Computed values

tetragonal (P42/nmc) ZrO2 with La on 6.25% of the cation sites and compensating vacancies on 1.56% of the O sites, clamped to the polar phase's (001) plane at -3% biaxial strain, in its own lowest orientation, one quasi-random Zr30La2O63 cell by r2SCAN+rVV10 -> cell volume per cation 33.50 Å³, half the trace of the in-plane stress tensor (tensile positive) -8.9 GPa
Al(CH3CH(CH2)CH3)Cl adsorbed on Al/Rh-terminated RhAl(110) by rev-vdW-DF2 (remark: this method missed its lab check) -> ΔEf [Al(s), CH4(g), HCl(g), H2(g) reference] -0.39 eV
rutile cell of 8 TiO2 formula units in which 1 Al and 1 V occupy Ti sites, lowest-energy config. found, stress σ = 0, s.g. P1 by DD-PBE0 on r2SCAN+rVV10 geometries (remark: not checked against measurements) -> computed E_gap 2.9 eV
Sn(tBu)(NMe2)3 adsorbed on α-cristobalite SiO2(101) with 4.9 single silanols per nm², coverage 0.61 × 10¹⁴ cm⁻², molecular state by RPBE-D3//r2SCAN+rVV10 (remark: the same calculation in r2SCAN+rVV10 missed its lab check) -> adsorbate binding energy Eb (more negative = stronger binding) -1.23 eV
wurtzite GaN alloyed with Sc at 8.33% of the cation sites, (0001) film, εxx = εyy = +2%, single SQS cell (Ga44Sc4N48) by PBEsol (remark: not checked against measurements) -> longitudinal acoustic velocity along c (open circuit) 7.39 km s⁻¹
Ga-site Zn in free-standing GaSe single layer by HSE06 (remark: such values missed their lab check) -> donor level (+/0) above Ev 0.57 eV, donor level (+/0) below Ec 2.28 eV, (+1/0) transition level referenced to vacuum -5.75 eV, acceptor level (0/−) above Ev 1.04 eV, acceptor level (0/−) below Ec 1.80 eV, (0/-1) transition level referenced to vacuum -5.27 eV
SeCl⁺ + NCO⁻ channel in the electron-impact ion-pair dissociation of gas-phase SeCl(NCO) by PBE0-D3(BJ)//ωB97X-D3(BJ) (remark: not checked against measurements) -> 0 K thermochemical limit for the reaction 8.37 eV
hydroxylated monoclinic HfO2(-111) with 2.3 terminal and 2.3 bridging OH/nm², reaction O-H* + SiH3(NSi2H6) → O-SiH3* + disilazane (first ligand exchange), 1.31 nm² surface cell by r2SCAN+rVV10 (remark: not checked against measurements) -> overall reaction energy at the best site found, separated reactants to separated products -0.82 eV
m-ZrO2 (001) slab in vacuum (P21/c, 6 cation layers), 2 NH3 adsorbed on each surface per 27 Å² cell by PBEsol on r2SCAN+rVV10 geometries (remark: not checked against measurements) -> surface formation energy (mean of both faces, relative to the crystal and free NH3 at 0 K) 0.3 J/m^2, total energy referenced to the bulk monoclinic (P21/c) crystal and isolated NH3 molecules at T = 0 K 84.9 meV per cation, mean NH3 uptake energy per molecule, relative to the adsorbate-free film (negative if downhill) -1.041 eV
anatase polymorph of TiO2 with 1 Mg and 2 Ta incorporated substitutionally at Ti sites for every 8 formula units, most stable configuration found, fully relaxed cell, Cm symmetry, parent anatase axes a ≤ b by PBEsol on r2SCAN+rVV10 geometries (remark: not checked against measurements) -> ⟨Z*aa⟩ of Mg 2.33 e, average Z*bb(Mg) 2.34 e, ⟨Z*cc⟩ of Mg 2.47 e, ⟨Z*aa⟩ of O -3.02 e, average Z*bb(O) -3.01 e, ⟨Z*cc⟩ of O -2.64 e
alpha-Al2O3 [R-3c], F on O's site next to interstitial H, charge -1, spin 1/2, about C1 symmetry, nucleus: O with 4 Al at 1.84 to 2.13 Å, 2.13 Å from the atom with the most spin by HSE06 (remark: this charge is never the stable one) -> Fermi contact hyperfine coupling a_iso of ¹⁷O -80.5 MHz, ¹⁷O axial hyperfine parameter b with A∥ = a + 2b -6.11 MHz, CQ(¹⁷O) 2.55 MHz, asymmetry parameter of the electric-field-gradient (EFG) tensor 0.69, net spin within the atom's Voronoi cell 0.055 electrons, s contribution to the site's PAW-sphere spin magnetisation 0.008 electrons
Ge(100)-(2×1), with one H on each dimer atom, reaction Ge-H* + SiH3Cl → Ge-Cl* + SiH4, 1.28 nm² cell, gas at 10 Pa by transition-state theory on rev-vdW-DF2//r2SCAN+rVV10 (remark: this method missed its lab check on sticking probabilities; a lower path may exist) -> Arrhenius activation energy at 250 °C, relative to the adsorbed state 1.40 eV, lg(k/s⁻¹) for the reaction starting from the adsorbed state, 250 °C -0.7, log10(k_rev/s⁻¹) at 250 °C -0.5, lg of the reactive collision probability at the surface at 250 °C -14.5
the gas-phase dissociative ionization e⁻ + In(O2CH) → In + O2CH⁺ (rearranged) + 2 e⁻ by B2GP-PLYP-D3(BJ)//ωB97X-D3(BJ) (remark: not checked against measurements) -> 0 K thermochemical limit for the reaction 12.02 eV
elementary step RuCl4* + AlH2* → AlH2Cl* + RuCl3* on Al-terminated RuAl(100) by harmonic transition-state theory on r2SCAN+rVV10//rev-vdW-DF2 (remark: the same calculation in rev-vdW-DF2 missed its lab check on barriers) -> lg(kf/s⁻¹) at 200 °C, site-normalised, unit coverages 4.6, lg(kf/s⁻¹) at 300 °C, site-normalised, unit coverages 6.1, lg(kf/s⁻¹) at 400 °C, site-normalised, unit coverages 7.1
gas-phase negative ion formation via e⁻ + WO2H2 → WO2H + H⁻ by B2GP-PLYP-D3(BJ)//ωB97X-D3(BJ) (remark: not checked against measurements) -> 0 K thermochemical limit for the reaction 2.91 eV
bulk Ge (Fd-3m) containing Te_Ge defects at a site fraction of 0.781% (3.4×10²⁰ cm⁻³), neutral dopants in a periodic supercell, undoped r2SCAN lattice parameters, without SOC, CBM taken at L by HSE06 on r2SCAN geometries (remark: not checked against measurements; dopant states pin the Fermi level, so the carrier count is an estimate) -> Ec(Γ) − E_CBM in the undoped host -0.041 eV, doping-induced shift of the Γ valley relative to the conduction band edge 0.027 eV, energy of the Δ valley (0.81 of the way from Γ to X) above the conduction band minimum in the undoped host 0.322 eV, doping-induced shift of the conduction band valley at 0.81 of the way from Γ to X relative to the band edge -0.051 eV
non-crystalline In–Ga–Zn oxide with [In]:[Ga]:[Zn] = 5:1:3, In atom (neighbours O at 2.17, 2.19, 2.23, 2.25 and 2.35 Å; H at 1.82 Å; nearest metal Zn at 3.08 Å; 1.82 Å from the defect) at an O vacancy holding two H (charge 0; as two H on metals; the missing O was bonded to 2 In and 1 Zn; nearest metals In at 2.1 Å, In at 2.1 Å, Zn at 2.2 Å, In at 3.2 Å and Zn at 3.2 Å) by HSE06 ΔSCF on r2SCAN geometries (remark: not checked against measurements; a learned potential made the glass) -> In 3d core-level binding energy shift relative to the In average in the defect-free film 0.06 eV
cyclo[C(CH2CH3)(SiH3)CHCHCHCH] adsorbed on Co/Si-terminated CoSi2(110) by detailed balance with unit sticking on rev-vdW-DF2 (remark: this method missed its lab check on binding energies) -> log10(k_des/s⁻¹) at 200 °C 2.4, log10(k_des/s⁻¹) at 300 °C 5.3, log10(k_des/s⁻¹) at 400 °C 7.3
cubic Rh [Fm-3m], compressive loading in the [111] direction, uniaxial stress state by r2SCAN (remark: run without spin, though a magnetic state lies lower at the highest stress) -> frequency of the softest non-translational phonon mode in a small supercell under 8% compressive strain (negative values denote imaginary modes) 2.65 THz, frequency of the softest non-translational phonon mode in a small supercell under 10% compressive strain (negative values denote imaginary modes) 1.45 THz
interstitial hydrogen in amorphous indium gallium zinc oxide (In:Ga:Zn = 2:1:3), sample #2 (162 atoms), Fermi level at the CBM, relative to ½H2 by DD-PBE0 (remark: a learned potential made the glass; not checked against measurements; includes a lasting rearrangement of the glass) -> formation energy E_f at the most favorable site for OH with two neighboring trapped electrons at charge -1 -0.27 eV
thermal atomic layer deposition of Mo on Mo(321) using Mo((CH3)3CN)2(N(CH3)2)2 followed by H2, doses: 10 Pa for 2 s then 100 Pa for 10 s, with 5 s purges by a mean-field microkinetic model on RPBE//rev-vdW-DF2 (worse than guessing on published processes) (remark: this model missed its lab check; every site acts as a step edge in the model; the model has no sink for the precursor's carbon, so any that stays limits growth; saturation is unsure, as dense layers rebuild the surface; no growth of Mo, with solid Mo2C favoured; that may be false, as this functional puts deposition too far uphill) -> net Mo GPC at 100 °C 0.00 atoms/nm²
free-standing (010) slab of polar orthorhombic (Pca21) Hf0.5Zr0.5O2 with 4 cation layers, P ∥ c, alt. Hf/Zr planes, O swapped for 2 F on both sides, 2× per side per 27 Å² by r2SCAN+rVV10 (remark: not checked against measurements; it may have no barrier to the lower form; only metastable) -> mean bond length of F bound to 1 cation (at the face with the higher vacuum level) 1.87 Å, mean Bader charge of F bound to 1 cation (at the face with the higher vacuum level) -0.63 e, mean cation–F bond length for 2-coordinate F on the higher-vacuum-level side 2.17 Å, avg. F Bader charge (bound to 2 cations, higher-E_vac face) -0.76 e, mean cation–O bond length for 4-coordinate O on the higher-vacuum-level side 2.18 Å, avg. O Bader charge (bound to 4 cations, higher-E_vac face) -1.34 e
a-InGaZnO4 (low density, 5.24 g/cc), O atom (neighbours Ga at 1.84 Å (which has 4 O), Zn at 1.89 Å (4 O), In at 2.20 Å (5 O)), pristine, quenched model 4, 1 eV broadening, energies calibrated against the measured ZnO peak by LAK with a full core hole on r2SCAN geometries (remark: not checked against measurements; a learned potential made the glass) -> O K-edge XAS peak cross-section (1st of 3 peaks) 0.84 Mb, oxygen K-edge photoabsorption cross section at peak 2 of 3 0.94 Mb, photoabsorption cross-section σ at the 3rd of 3 O K-edge peaks 0.52 Mb
bcc Mo(110)/melt-quenched Mo2O5/bcc Mo(110) junction with a Mo2O5 thickness of about 7 Å, lowest-E of 3 small models, layers in order from the bottom up, parallel close-packed rows by r2SCAN + Landauer transport (remark: this method missed its lab check on sharp joins of pure metals; a learned potential made the glass; the film has reacted with the leads) -> AR 8.02 fΩ m², average electron reflection coefficient 90.3 %, Landauer conductance divided by cross-sectional area 0.1126 ×10¹⁵ S/m²